First-principles data

Calculations on Pt2Zn5Au intermetallic (No. 139) with PBEsol yield a K0 of 147 GPa.

With PBEsol, we obtain for V2Fe (Fddd) a K0 of 229 GPa.

Calculations on barium strontium silver phosphide (BaSrAg2P2) (No. 164) with r2SCAN yield a K0 of 59 GPa.

Calculations on lead zinc tin selenide (Pb2ZnSnSe4) (No. 10) with PBEsol yield a K0 of 58 GPa.